Crystal; Space group; System; Functional; Remark; Ionization energy [eV]
(11-20)-oriented Ba2TlPCl2 surface; P-6m2; slab thickness = 6.6 Å; LDA; -; 3.0
ordered InTe0.125S0.25Se0.625; Pm; freestanding sheet, 1L nanosheet; rVV10; doubtful; 5.9